## the product complex of the gas-phase reaction MoOF4 + SiCl(OSiH3)3 → MoOClF3 + SiF(OSiH3)3, singlet; second reactant: a molecular model of a chloride; surface modeled: silica
ωB97X-D3(BJ) results
entropy minus the summed entropies of the isolated reactants, all at 1 bar and 298 K: -183.5 J/(mol K)
sum of Hirshfeld atomic charges Σq over the fragment from reactant 1: -0.01 e

## gas-phase reaction RhF2 → RhF + F
ωB97M-V//PBE0-D3(BJ) results
remark: not checked against measurements; spin-orbit coupling is treated only roughly; the program warned about an electronic state
bond dissociation energy at 298 K (as an enthalpy): 421.3 kJ/mol
reaction free energy at 298 K and 1 bar: 383 kJ/mol
reaction free energy at 500 K and 1 bar: 357 kJ/mol
reaction free energy at 700 K and 1 bar: 330 kJ/mol